DFT results

Formula, Space group, Case, Theory, Remark, Result, measured
ordered Sn0.125Si0.875C, #115, -, optB88-vdW, doubtful, mean electron mass 0.37 electron masses, -
Zn6S5Te, Cm, -, PET-OMat-S (machine-learned potential), -, energy of formation -0.72 eV per atom, -
Zn4OTe3, #215, "+3% biaxial strain in the (001) plane, other dimensions held", r2SCAN+SOC, -, "density of states within about 0.2 eV of the Fermi level 0.149 states/eV per atom; energy relative to the unstrained cell 16.44 meV/atom; mean in-plane stress, positive in tension 3.535 GPa", -
alpha-Bi2O3, -, -, r²SCAN, -, lowest optical phonon at the zone centre (negative if imaginary) 37.73 cm⁻¹; mean electronic relative permittivity 5.918; long-wavelength refractive index (mean over directions) 2.433, "refractive index = 2.42 (α (bismite), at 589 nm)"